Simulation summary

Q: What does optB88-vdW//r2SCAN+rVV10 give for MoOCl4 adsorbed on a full inhibitor layer of butanal (bound by butanal → C4H7O* + ½ H2; 4.0 per nm²) on clean W(110) surface (1.48 nm² supercell) (remark: not checked against measurements; it binds more strongly between the inhibitors; the adsorbed precursor is ionized, so this holds only at about one per cell)?
A: The molecular adsorption energy (negative if bound) is -1.33 eV.

Task: estimate the rev-vdW-DF2//r2SCAN+rVV10 result for WF6 adsorbed on a full inhibitor layer of bis(dimethylamino)dimethylsilane (bound by SiMe2(NMe2)2 + H* → SiC4H12N* + C2H7N; 2.1 per nm²), less one molecule per cell, on amorphous SiO2 with 4.1×10¹⁴ OH/cm² (1.45 nm² supercell) (remark: not checked against measurements; one patch of a glass that a learned potential made; the reference layer relaxed to a lower form; the slab has a lower form).
Answer: molecular adsorption energy (negative if bound) -0.32 eV